DFT results

Within r2SCAN+rVV10//rev-vdW-DF2, the dissociation of adsorbed H2O into adsorbed OH and H on Ru(0001) (remark: not checked against measurements) is found to have a reaction energy with each species adsorbed separately of -0.62 eV.